Simulation summary

With HSEsol, we obtain for the (110) surface of β-SrHN (thickness t = 10.4 Å) an electron affinity of 1.23 eV.